Q: What does r2SCAN give for La3Pd2Au3 (space group Cmcm)?
A: The cell parameter a is 4.214 Å, the b is 10.68 Å, the unit-cell edge length c is 17.12 Å, the mass density is 10.52 g cm⁻³, the average nearest-neighbor distance ⟨d_NN⟩ is 2.869 Å and the minimum nearest-neighbour distance is 2.762 Å.

Q: What does r2SCAN give for a neutral In vacancy in Y6In2NO (space group Fm-3m) (40-atom cell, from the pure elements)?
A: The formation energy is 4.22 eV.

Q: What does r2SCAN give for Sn at the Sb position (Sn_{Sb}) in BaSrSbI (space group R3m) (1 in 7)?
A: The total magnetization of the cell is 0.994 μB and the largest atomic spin magnetic moment is 0.279 μB.

Task: estimate the rVV10 result for Sb at the S position (Sb_{S}) (site 4 of 4) in VSn3S4Te4 (space group P3m1) (1 in 12).
Answer: cell parameter a 3.847 Å, unit-cell edge length c 25.92 Å, mean distance between the dopant and its 3 nearest neighbours 2.902 Å and ΔV/V (per-atom volumes) 2.422 %

Task: estimate the r2SCAN result for La6Sb3As2Te (space group C2/m).
Answer: average DOS within approximately ±0.4 eV of the Fermi level 0.250 states/eV per atom

Task: estimate the PBEsol result for the (110) facet of ScAgZnAl (space group F-43m) (6.8 Å film).
Answer: work function φ 4.20 eV

Task: estimate the r2SCAN result for a neutral Ca vacancy in Ca2Pt4Al3Si (space group P-4m2) (30-atom cell).
Answer: average DOS within approximately ±0.4 eV of the Fermi level 0.440 states/eV per atom

Q: What does PBEsol give for ScNbC2 (space group P63/mmc)?
A: The volume is 11.5 Å3/atom.

Q: What does r2SCAN give for a neutral Si vacancy defect (Vac_{Si}) (site 1 of 6) in SnSi3C (space group R3m) (40-atom cell, from the pure elements)?
A: The formation energy is 1.66 eV.

Q: What does r²SCAN+rVV10 give for a neutral W-on-Te antisite in WMo3Se6Te2 (space group Imm2) (24-atom cell)?
A: The mean radial shift ⟨Δr⟩ of the defect's first neighbours (negative if inward) is -0.023 Å and the maximum host-atom displacement is 0.257 Å.

Q: What does PET-OMat-S (machine-learned potential) give for Fe substituting for Ru (site 3 of 3) in Ru5NiAl6 (space group P4/mmm) (1 in 20)?
A: The substitutional energy is 0.68 eV.

Q: What does r²SCAN+rVV10 give for Cs3Li3Fe3AsS5 (space group P1) (far pair)?
A: The computed largest energy gap near the Fermi level is 0.436 eV and the computed E_gap (HOMO-LUMO) is 0.041 eV.